First-principles data

[r²SCAN] Mn₃Pd₁₂As in P4/mmm, #123: volume = 14.9 Å³ per atom
[r2SCAN+rVV10] C₁₄H₁₈ClN₃O₄ in P-1, #2: hole mass (at 9° from a) = 12 m_e